TM predicts that tantalum substituting for tin ($\mathrm{Ta_{Sn}}$) (site 2 of 2) in SnS$_{2}$ (tin(IV) sulfide) (R$\bar{3}$m) (1 in 12) (remark: doubtful: the moment doesn't fit the electron count, so bands are partly filled on this k-mesh) has a total spin magnetic moment of the cell of 0.556 μB and a largest atomic spin magnetic moment of 0.176 μB.